Calculations on SrBiF5 (Immm, #71) with PET-MAD-S 1.6 (machine-learned potential) yield a formation energy of -3.2 eV per atom.

Calculations on Pb7S5Se2 (R-3m) with HSE06 (remark: doubtful: it includes the strain energy of another functional's geometry) yield a formation energy of -0.6 eV per atom.

With PET-OMat-S (machine-learned potential), we obtain for KTmS2 (R-3m, #166) a formation energy of -1.9 eV per atom.

With MACE-MPA-0 (machine-learned potential), we obtain for AlGaMgO4 (R3m, #160) a formation energy of -2.5 eV per atom.

With SCAN+rVV10, we obtain for Nb6PdGa (P3, #143) (remark: doubtful: it includes the strain energy of another functional's geometry) a formation energy of -0.3 eV per atom.

Calculations on GeTiO3 (I4/m) with GGA-PBEsol yield a formation energy of -2.3 eV per atom.

With r²SCAN, we obtain for LaPdAl5 (P4/mmm) a formation energy of -0.5 eV per atom.

With HSE06+D3(BJ), we obtain for C4H12I2CuN20 (P4nc, #104) a formation energy of 0.0 eV per atom.

Calculations on Hf4Si2CO (P-3m1, #164) with HSE06 yield a formation energy of -1.1 eV per atom.

Calculations on Ti3Nb2V2N7 (R3m, #160) with GGA-PBEsol yield a formation energy of -1.5 eV per atom.

Calculations on Au4In3Sn2Sb (P3m1, #156) with SevenNet-l3i5 (machine-learned potential) yield a formation energy of -0.2 eV per atom.

Calculations on Pt3Rh3Al2 (Pmmm, #47) with GGA-PBEsol yield a formation energy of -0.6 eV per atom.

With r²SCAN, we obtain for LuPo (R-3m, #166) a formation energy of -0.8 eV per atom.

Calculations on MgFePd6 (I4mm, #107) with BEEF-vdW (remark: doubtful: it includes the strain energy of another functional's geometry) yield a formation energy of -0.3 eV per atom.

With PET-MAD-S 1.6 (machine-learned potential), we obtain for ScInPo2 (P-3m1, #164) a formation energy of -0.7 eV per atom.

With GGA-PBEsol, we obtain for CrPt (Pmma, #51) (remark: not the ground state; doubtful) a formation energy of -0.2 eV per atom.

Calculations on MgNb2C (R3m, #160) with GGA-PBEsol yield a formation energy of -0.3 eV per atom.

With HSE06, we obtain for MgHgZn2TeSe3 (Cc, #9) a formation energy of -0.8 eV per atom.

Calculations on Ta8Cr (I4/mmm) with HSE06 yield a formation energy of 0.1 eV per atom.

Calculations on LaScPd2InGa (P2/m) with GGA-PBEsol yield a formation energy of -0.8 eV per atom.

With LDA, we obtain for MgGe2 (I4/mmm, #139) a formation energy of 0.0 eV per atom.

With rVV10, we obtain for TaV2WTe8 (Imm2, #44) a formation energy of -0.2 eV per atom.

With SevenNet-0 (machine-learned potential), we obtain for Cu7Sb (Fm-3m, #225) a formation energy of 0.1 eV per atom.

With LDA, we obtain for Li3NpS4 (Fmmm, #69) (remark: doubtful: it includes the strain energy of another functional's geometry) a formation energy of -1.3 eV per atom.

With HSE06, we obtain for Sc5Ag4Tl (P4/mmm) a formation energy of -0.3 eV per atom.

Calculations on SnB2MoO6 (R-3) with r²SCAN yield a formation energy of -2.1 eV per atom.

Calculations on Ag10Au2In3Bi (Pmmm) with r²SCAN yield a formation energy of 0.0 eV per atom.

Calculations on Mg4TaNbO9 (P3c1, #158) with GGA-PBEsol yield a formation energy of -2.9 eV per atom.

With GGA-PBEsol, we obtain for TaPd (Pm-3m) a formation energy of 0.0 eV per atom.

With GGA-PBEsol, we obtain for Ni3AuC (Pm-3m, #221) a formation energy of 0.1 eV per atom.

With r²SCAN, we obtain for TiRu6Ge6 (P6/mmm) a formation energy of -0.1 eV per atom.

With LDA, we obtain for RuCo3Ni2 (Amm2, #38) (remark: doubtful: it includes the strain energy of another functional's geometry) a formation energy of 0.1 eV per atom.